{"formula": "LaY4", "sg": "I4/m", "xc": "hybrid DFT (HSE06)", "density of states within about 0.2 eV of the Fermi level [states/eV per atom]": 1.383}